{"compound": "In₂GaAs₃", "space_group": "P3m1, trigonal", "system": "(112̄0) slab, 4.3 Å film", "method": "r2SCAN meta-GGA", "ionization energy [eV]": 5.4}